Calculations on copper monosulfide (CuS) (space group Amm2, #38) with r²SCAN yield a ρ of 4.73 g/cc, an E_coh of 3.70 eV atom⁻¹ and a DOS at EF of 0.281 per eV per atom. Experiment gives CuS (P63/mmc) a cohesive energy of 668 kJ/mol, or 3.46 eV per atom (heats of formation). Experiment gives CuS (covellite, P63/mmc) a density of 4.7 g/cm³. With r2SCAN+D4, we obtain for dichlorophosphazene (PNCl2) (space group P3121, #152) a magnetic moment per atom of 0.00 Bohr magnetons per atom.